Calculated properties

[r²SCAN] a-InGaZnO (In:Ga:Zn = 2:2:1), O atom (bonded to 1 In and 2 Ga; to 2 In and 1 Ga without the defect; 3.07 Å from the defect) at interstitial H (charge -1; as a hydroxyl; nearest metals Ga at 2.5 Å, In at 2.7 Å, Ga at 3.2 Å, In at 3.2 Å and Ga at 3.5 Å) (remark: such values missed their lab check; a learned potential made the glass; it may ionize in a larger cell; metals trap two of the electrons, and in HSE06 such forms are almost never as stable as charge +1; includes a lasting rearrangement of the glass): ¹⁷O QCC (C_Q) = 4.30 MHz, electric-field-gradient (EFG) asymmetry η = 0.72
[rev-vdW-DF2 with HSE06 band edges] zinc telluride, sodium atom occupying a zinc lattice site, Δμi = 0 for all elements, relative to the elemental phases (remark: not checked against measurements): E_form (EF at midgap) = 0.07 eV, thermodynamically stable charge state at EF = E_VBM + Eg/2 = -1 e